Computed values

According to LAK, a neutral vacancy on the oxygen sublattice (VO) (next to 2 Ti) in IrTi2CaO8 (Cmmm, no. 65) (24-site supercell) has a near-Fermi-level density of states (DOS, window half-width ≈ 0.4 eV) of 0.413 states/eV per atom.